Simulation summary

Calculations on CdTlNaS2 [C2/m] with optB88-vdW yield an effective mass of electrons of 0.24 m₀.

With PET-MAD-S 1.6 (machine-learned potential), we obtain for Au2CsF3 [Immm] a heat of formation of -1.3 eV per atom.